Simulation summary

Calculations on Bi on Si's site next to Zn on Si's site in diamond cubic Si [Fd-3m] (in its lowest form at each charge) with DD-r2SCAN yield an acceptor level (-/0) above E_v of 0.29 eV, a pressure coefficient of the (0/-1) transition level relative to the valence band maximum of -3 meV/GPa and a linear pressure coefficient of E_CBM − ε(0/-1) of -14 meV/GPa.

With r²SCAN, we obtain for the Ta(Hf)-Y(Hf) complex in m-HfO2 (in its lowest form at each charge) (remark: its two charges lie on unlike sites or axes; not checked against measurements) an acceptor level (-/0) above E_v of 4.07 eV, a pressure coefficient of the (0/-1) transition level relative to the valence band maximum of 16 meV/GPa and a linear pressure coefficient of E_CBM − ε(0/-1) of -11 meV/GPa.

With HSE, we obtain for the Zr(Si)-Zr(Si) complex in low quartz (SiO2) (net spin 0 μB at charge 0 and 1 μB at charge -1, in a metastable form at charge 0) (remark: the same atoms are lower as another defect; the pair isn't bound at some charges) an acceptor level (-/0) above E_v of 6.90 eV and an acceptor level (-/0) below E_c of 0.92 eV.

Calculations on the Mg(Si)-Va(Si) complex in 4H-SiC (on the hexagonal site of Si and the quasi-cubic site of Si, net spin 2 μB at charge -2 and 3 μB at charge -3) with HSE (remark: the same atoms are lower as another defect; the spin is unsure; may be a broken-symmetry spin state; the pair isn't bound at some charges) yield a triple acceptor level (3-/2-) above E_v of 2.16 eV and a triple acceptor level (3-/2-) below E_c of 0.98 eV.

With DD-r2SCAN, we obtain for Zn(Ge) in rutile GeO2 (net spin 3 μB at charge +1 and 2 μB at charge 0) a donor level (0/+) above E_v of 0.51 eV and a donor level (0/+) below E_c of 4.49 eV.